crystal; symmetry; case; experiment; method; remark; result
rock-salt CsF; Fm-3m; -; band gap 9.8 eV (single crystal, direct); r²SCAN; -; calculated energy gap 6.10 eV
tetragonal EuNi4Ge2; #136; -; -; PBE+U; -; ΔHf -0.36 eV/atom
Sn2Pb3Se4Te; I4mm; -; -; DFT-LDA; -; "ρ_calc 7.735 g/cm^3; nearest-neighbor distance averaged over all atoms 2.971 angstrom; cell length a 4.298 angstrom; c lattice constant 30.27 angstrom; ⟨d⟩ from the Pb site to its 6 NNs 3.048 angstrom"
monoclinic Sr2ZrRuO6; #12; -1.6% uniaxial strain parallel to [001]; -; SevenNet-0 (machine-learned potential); -; average volume per atom 13.4 Å³ per atom
tetragonal WReO6; #127; -; -; GGA-PBEsol; -; ΔHf -1.92 eV/atom
orthorhombic AuGa4; #68; -; -; PET-OMat-S (machine-learned potential); -; "Hill-averaged shear modulus GH 13.26 GPa; Hill-averaged Young's modulus 36.98 GPa; polycrystalline Poisson's ratio ν (Hill average) 0.395; longitudinal wave velocity of the polycrystalline aggregate 3.048 km s⁻¹; polycrystalline transverse sound velocity 1.272 km s⁻¹; θD from the mean sound velocity 159.7 K"
trigonal Ru3CoAl6; #156; -; -; GGA-PBEsol; -; "cell length a 4.126 angstrom; c lattice constant 10.03 angstrom; ρ_calc 5.885 g/cm^3; nearest-neighbor distance averaged over all atoms 2.471 angstrom"
In2GaAlP2As2; Cm; -; -; PET-OMat-S (machine-learned potential); -; energy difference ΔE with respect to the Pm arrangement having 62% dissimilar-atom pairs 6.095 meV atom⁻¹
β-silicon nitride; -; under +4.5% shear between [11-20] and [1-100]; -; GLLB-SC; -; hole eff. mass (directional harmonic avg.) 1.243 m0
monoclinic ZrVSe4; #7; -2.4% equibiaxial strain in (001); -; DFT-LDA; -; "N(E) within ~0.4 eV of EF 0.383 states/eV per atom; spin polarization around the Fermi energy 65.90 %; maximum spin magnetic moment on a single atom 1.473 μ_B"
α-magnesium sulfate; -; -; -; LAK; -; calculated direct gap Eg,dir 6.792 eV
trigonal Al2Cu; #164; -1% equibiaxial strain in (0001); -; r²SCAN; without LO-TO splitting; highest phonon wavenumber at q = 0 (without LO–TO splitting) 357 1/cm
trigonal MgHg2S2Se; #156; at 2 GPa; -; GGA-PBE; -; average volume per atom 25.9 Å³ per atom
tetragonal MnFe2Ni9; #123; -; -; PET-OMat-S (machine-learned potential); -; bulk elastic modulus 168 GPa
monoclinic Co2Ni2GeSi3; #6; +2.4% biaxial strain parallel to (001), zero out-of-plane strain; -; GFN1-xTB (tight binding); -; "strain energy per atom 13.84 meV atom⁻¹; avg. in-plane stress (+ = tension) 6.267 GPa"
Na2TaNbO6; Pmm2; -; -; r²SCAN; doubtful; hole eff. mass (directional harmonic avg.) 1.590 m0